Within DFT (LDA), a tetragonal NiZnAl4(1 1 0) slab [No. 141] (t_film = 8.2 Å) is found to have a density of states within about 0.2 eV of the Fermi level of 0.439 states/eV per atom. Within DFT (r2SCAN), an orthorhombic MgYPd(0 0 1) slab [No. 62] (t_film = 12.8 Å) is found to have a work function of 3.09 eV.